Simulation summary

In₂SSe in R3m, ultrathin sheet, thickness of 3 layers by LDA → electron band mass 0.15 m_0